Computed values

clean cobalt (0001) surface, reaction Ru(tmm)(CO)3 → Ru(tmm)(CO)2* + CO* (Ru(tmm)(CO)3 = tricarbonyl(trimethylenemethane)ruthenium) at a full inhibitor layer of butylphosphonic acid (bound by BuPO3H2 → PC4H10O3* + ½ H2; 5.4 per nm²), 1.47 nm² supercell; rev-vdW-DF2//r2SCAN+rVV10 (remark: not checked against measurements; a surface atom is drawn up, over an unknown barrier; from a constrained structure, not a true saddle); apparent activation energy relative to the separated reactants 4.35 eV; transition-state energy relative to the adsorbed state 4.63 eV; transition-state destabilization by the inhibitor (positive if raised), inhibited minus uninhibited surface at their respective best sites 6.75 eV
a-WO3 surface (4.1 OH nm⁻²) representing the native oxide of tungsten, reaction Mo(PhEt)2 → Mo(PhEt)* + PhEt (Mo(PhEt)2 = bis(ethylbenzene)molybdenum), 1.46 nm² supercell; optB88-vdW//r2SCAN+rVV10 (remark: r2SCAN+rVV10 missed its lab check on barriers; a lower path may exist; from a constrained structure, not a true saddle; its electronic state is in doubt; one patch of a glass that a learned potential made); apparent activation energy relative to the separated reactants -1.02 eV
TiN (100), bare, reaction [CH3O]* + Ru(tmm)(CO)3 → [CH3O]Ru(tmm)(CO)2* + CO (Ru(tmm)(CO)3 = tricarbonyl(trimethylenemethane)ruthenium) at a full inhibitor layer of trimethoxy(phenyl)silane (bound by SiPh(OMe)3 → SiC8H11O2* + CH3O*; 1.1 per nm²), 1.78 nm² supercell; r2SCAN+rVV10 (remark: not checked against measurements; from a constrained structure, not a true saddle); apparent activation energy relative to the separated reactants 0.99 eV; transition-state energy relative to the adsorbed state 1.85 eV
Mo(110)-(2×1)-O (0.5 ML, threefold hollow sites), reaction Ru(EtCp)2 → C14H17Ru* + H* (by C-H scission, on the surface's metal atoms; Ru(EtCp)2 = bis(ethylcyclopentadienyl)ruthenium) at a full inhibitor layer of (dimethylamino)trimethylsilane (bound by SiMe3(NMe2) → SiC3H9* + C2H6N*; 1.1 per nm²), less one molecule per cell,, 1.82 nm² supercell; r2SCAN+rVV10 (remark: not checked against measurements); apparent activation energy relative to the separated reactants -0.31 eV; transition-state energy relative to the adsorbed state 0.81 eV; transition-state destabilization by the inhibitor (positive if raised), inhibited minus uninhibited surface at their respective best sites 0.12 eV; energy change of reaction from isolated reactants to adsorbed products -1.15 eV
Mo native oxide, modeled as a-MoO3 with 4.1 OH/nm², reaction O-H* + Hf(NMe2)4 → O-Hf(NMe2)3* + HNMe2 (Hf(NMe2)4 = tetrakis(dimethylamido)hafnium) at a full inhibitor layer of bis(dimethylamino)dimethylsilane (bound by SiMe2(NMe2)2 + H* → SiC4H12N* + C2H7N; 2.0 per nm²), less one molecule per cell,, 1.46 nm² supercell; r2SCAN+rVV10 (remark: not checked against measurements; from a constrained structure, not a true saddle; its electronic state is in doubt; one patch of a glass that a learned potential made); apparent activation energy relative to the separated reactants -1.84 eV; transition-state energy relative to the adsorbed state 0.27 eV
amorphous SiO2 with 4.1 OH/nm², reaction AlH3(NMe3) → AlH3* + NMe3 (AlH3(NMe3) = trihydrido(trimethylamine)aluminium) at a full inhibitor layer of (dimethylamino)trimethylsilane (bound by SiMe3(NMe2) + H* → SiC3H9* + C2H7N; 2.8 per nm²), less one molecule per cell,, 1.45 nm² supercell; r2SCAN+rVV10 (remark: not checked against measurements; from a constrained structure, not a true saddle; one patch of a glass that a learned potential made; the products lie above the transition state; the slab has a lower form); apparent activation energy relative to the separated reactants -0.09 eV; transition-state destabilization by the inhibitor (positive if raised), inhibited minus uninhibited surface at their respective best sites 0.15 eV
OH-terminated wz-CoO(0001), 5.7 bridge-bonded OH per nm², a model for cobalt's native oxide, reaction Ru(tmm)(CO)3 → C7H5O3Ru* + H* (by C-H scission, and then H2O leaves to the gas; Ru(tmm)(CO)3 = tricarbonyl(trimethylenemethane)ruthenium) at a full inhibitor layer of aniline (bound by aniline + OH* → C6H6N* + H2O; 3.6 per nm²), less one molecule per cell,, 1.40 nm² supercell; optB88-vdW//r2SCAN+rVV10 (remark: not checked against measurements; an unconfirmed saddle; this method nearly closes the oxide's gap); apparent activation energy relative to the separated reactants 0.35 eV; transition-state energy relative to the adsorbed state 1.15 eV; transition-state destabilization by the inhibitor (positive if raised), inhibited minus uninhibited surface at their respective best sites 0.15 eV
clean ruthenium (0001) surface, reaction Ru(tmm)(CO)3 → C7H5O3Ru* + H* (by C-H scission; Ru(tmm)(CO)3 = tricarbonyl(trimethylenemethane)ruthenium) at a full inhibitor layer of butylsilane (bound by SiH3(nBu) → SiC4H10* + H2; 6.3 per nm²), less one molecule per cell,, 1.57 nm² supercell; optB88-vdW//r2SCAN+rVV10 (remark: not checked against measurements; from a constrained structure, not a true saddle; the inhibitors move aside, over an unknown barrier; the reference layer relaxed to a lower form); apparent activation energy relative to the separated reactants 4.77 eV; transition-state energy relative to the adsorbed state 5.34 eV; transition-state destabilization by the inhibitor (positive if raised), inhibited minus uninhibited surface at their respective best sites 7.49 eV